Computed values

According to DFT-r2SCAN, Zr6Ir7Al16 (space group Fm-3m) has a vibrational Helmholtz energy A_vib at 50 K of 41 meV per atom, a vibrational Helmholtz energy A_vib at 100 K of 39 meV per atom, a vibrational Helmholtz energy A_vib at 200 K of 24 meV per atom, a vibrational Helmholtz energy A_vib at 298 K of 0.0 meV per atom, a vibrational Helmholtz energy A_vib at 600 K of -115 meV per atom and a vibrational Helmholtz energy A_vib at 1000 K of -326 meV per atom.
At the r²SCAN+rVV10 level, Zn2AuGaTe4 (space group I-42m) shows a vibrational Helmholtz energy A_vib at 50 K of 21 meV per atom, a vibrational Helmholtz energy A_vib at 100 K of 14 meV per atom, a vibrational Helmholtz energy A_vib at 200 K of -14 meV per atom, a vibrational Helmholtz energy A_vib at 298 K of -54 meV per atom, a vibrational Helmholtz energy A_vib at 600 K of -219 meV per atom and a vibrational Helmholtz energy A_vib at 1000 K of -498 meV per atom.
According to DFT-r2SCAN, RbH3P2O6 (space group P-1) has a vibrational Helmholtz energy A_vib at 50 K of 132 meV per atom, a vibrational Helmholtz energy A_vib at 100 K of 129 meV per atom, a vibrational Helmholtz energy A_vib at 200 K of 119 meV per atom, a vibrational Helmholtz energy A_vib at 298 K of 103 meV per atom, a vibrational Helmholtz energy A_vib at 600 K of 29 meV per atom and a vibrational Helmholtz energy A_vib at 1000 K of -115 meV per atom.
At the r²SCAN+rVV10 level, cotunnite-type PbBr2 (space group Pnma) shows a vibrational Helmholtz energy A_vib at 50 K of 13 meV per atom, a vibrational Helmholtz energy A_vib at 100 K of 3 meV per atom, a vibrational Helmholtz energy A_vib at 200 K of -33 meV per atom, a vibrational Helmholtz energy A_vib at 298 K of -81 meV per atom, a vibrational Helmholtz energy A_vib at 600 K of -273 meV per atom and a vibrational Helmholtz energy A_vib at 1000 K of -587 meV per atom.
According to DFT-r2SCAN, YAg(CO3)2 (space group C2/c) has a vibrational Helmholtz energy A_vib at 50 K of 98 meV per atom, a vibrational Helmholtz energy A_vib at 100 K of 95 meV per atom, a vibrational Helmholtz energy A_vib at 200 K of 84 meV per atom, a vibrational Helmholtz energy A_vib at 298 K of 65 meV per atom, a vibrational Helmholtz energy A_vib at 600 K of -22 meV per atom and a vibrational Helmholtz energy A_vib at 1000 K of -187 meV per atom.
At the DFT-r2SCAN level, MgPtSc2O6 (space group R-3) shows a vibrational Helmholtz energy A_vib at 50 K of 72 meV per atom, a vibrational Helmholtz energy A_vib at 100 K of 71 meV per atom, a vibrational Helmholtz energy A_vib at 200 K of 64 meV per atom, a vibrational Helmholtz energy A_vib at 298 K of 51 meV per atom, a vibrational Helmholtz energy A_vib at 600 K of -25 meV per atom and a vibrational Helmholtz energy A_vib at 1000 K of -181 meV per atom.
At the DFT-r2SCAN level, wulfenite (PbMoO4) (space group I41/a) shows a vibrational Helmholtz energy A_vib at 50 K of 60 meV per atom, a vibrational Helmholtz energy A_vib at 100 K of 57 meV per atom, a vibrational Helmholtz energy A_vib at 200 K of 41 meV per atom, a vibrational Helmholtz energy A_vib at 298 K of 17 meV per atom, a vibrational Helmholtz energy A_vib at 600 K of -93 meV per atom and a vibrational Helmholtz energy A_vib at 1000 K of -294 meV per atom.
According to DFT-r2SCAN, Ca3Al2P4 (space group C2/c) has a vibrational Helmholtz energy A_vib at 50 K of 44 meV per atom, a vibrational Helmholtz energy A_vib at 100 K of 42 meV per atom, a vibrational Helmholtz energy A_vib at 200 K of 29 meV per atom, a vibrational Helmholtz energy A_vib at 298 K of 6 meV per atom, a vibrational Helmholtz energy A_vib at 600 K of -103 meV per atom and a vibrational Helmholtz energy A_vib at 1000 K of -307 meV per atom.